{"compound": "TaSi2C3", "space_group": "P3m1", "method": "SCAN", "remark": "doubtful", "density of states within about 0.4 eV of the Fermi level [states/eV per atom]": 0.175}
{"compound": "rhombohedral CrCl3", "space_group": "R-3, No. 148", "system": "-2.25% uniaxial strain along [11-20]", "method": "r2SCAN+rVV10", "mean transverse strain [%]": 0.500}